Calculated properties

Within PET-OMat-S (machine-learned potential), BeZnTe2 (Cm) is found to have a bulk modulus of 49 GPa. Sr4Ca2SSe3Te2 (C2/m) was studied in SevenNet-0 (machine-learned potential), where its bulk modulus equals 39 GPa. MoReSe4 (Pmmn) was studied in rVV10, where its bulk modulus equals 47 GPa. Within DFT-r2SCAN, chalcopyrite AgInS2 (I-42d) is found to have a bulk modulus of 59 GPa. In the lab, it shows a bulk modulus of 54.1 GPa (chalcopyrite). Within DFT-r2SCAN, Nb5Rh (P2/m) is found to have a bulk modulus of 195 GPa. Pt4Pd4Zn (I4/mmm) was studied in DFT-PBEsol, where its bulk modulus equals 232 GPa. Within DFT-HSE06, Na3AgAu2C6 (C2/m) is found to have a bulk modulus of 43 GPa. Na4Cd4As3P (P-43m) was studied in PET-MAD-S 1.6 (machine-learned potential), where its bulk modulus equals 45 GPa. Ni4Cu2Ag2In3Sn (Imm2) was studied in MACE-MPA-0 (machine-learned potential), where its bulk modulus equals 82 GPa. Within DFT-PBEsol, NbRhCoGa (I-4m2) is found to have a bulk modulus of 228 GPa. Within DFT-PBEsol, Zn12SiGe5O24 (P1) is found to have a bulk modulus of 118 GPa. Within r²SCAN+rVV10, PdPtSe2O6 (P-1) is found to have a bulk modulus of 29 GPa. Within PET-OMat-S (machine-learned potential), Rh2Pt4In7Sn (Pm) is found to have a bulk modulus of 98 GPa. HfTa2NbC4 (R3m) was studied in DFT-PBEsol, where its bulk modulus equals 314 GPa. CsSbF4 (C2) was studied in SevenNet-0+D3(BJ) (machine-learned potential), where its bulk modulus equals 16 GPa. Within DFT-PBEsol, Mg2BeCd3Te6 (P3m1) is found to have a bulk modulus of 41 GPa. BaTaRhO6 (P312) was studied in SevenNet-0+D3(BJ) (machine-learned potential), where its bulk modulus equals 81 GPa. half-Heusler HfIrAs was studied in DFT-PBEsol, where its bulk modulus equals 179 GPa. Within MACE-MPA-0 (machine-learned potential), TiCo3Al2 (P4/mmm) is found to have a bulk modulus of 173 GPa. Within PET-MAD-S 1.6 (machine-learned potential), BaCuAlSi2 (I-4m2) is found to have a bulk modulus of 71 GPa. Within DFT-PBEsol, NiAg2Cu4 (I4mm) is found to have a bulk modulus of 154 GPa. HfGeO4 (I41/amd) was studied in DFT-PBEsol, where its bulk modulus equals 217 GPa. As measured, HfGeO4 (I41/a) has a bulk modulus of 242 GPa. AcHO2 (P21/m) was studied in DFT-PBEsol, where its bulk modulus equals 80 GPa. Within DFT-PBEsol, MgBeZnTe3 (P3m1) is found to have a bulk modulus of 47 GPa. Within PET-OMAD-S (machine-learned potential), Zr4TiZn5 (P4/mmm) is found to have a bulk modulus of 112 GPa. Within DFT-PBEsol, BeZnGe2As4 (I-4) is found to have a bulk modulus of 72 GPa. Ca2GeS4 (Fddd) was studied in MACE-MPA-0 (machine-learned potential), where its bulk modulus equals 43 GPa. Within SevenNet-l3i5 (machine-learned potential), V4Al3 (I4/mmm) is found to have a bulk modulus of 123 GPa. VIrRhCo (P2/m) was studied in DFT-PBEsol, where its bulk modulus equals 304 GPa. Ca4AgCuN2 (Amm2) was studied in PET-OMAD-S (machine-learned potential), where its bulk modulus equals 52 GPa. Within DFT-PBEsol, Ni2Pd2Au3In2 (Cm) is found to have a bulk modulus of 166 GPa. NiPd3Ti4 (Cm) was studied in MACE-MPA-0 (machine-learned potential) (remark: doubtful), where its bulk modulus equals 142 GPa.